[DFT-r2SCAN] TaIrCoAl (space group R3m, rhombohedral), neutral Co antisite on the Ir site (Co_Ir), relative to the pure elements, supercell of 32 atoms (remark: doubtful: it includes the strain energy of another functional's geometry): defect formation enthalpy ΔH_f = 1.18 eV
[rev-vdW-DF2] Ca3Pd2Ga3Ge (space group P31m), neutral Ga vacancy, 27-atom cell, from the pure elements (remark: doubtful: it includes the strain energy of another functional's geometry): defect formation enthalpy ΔH_f = 1.19 eV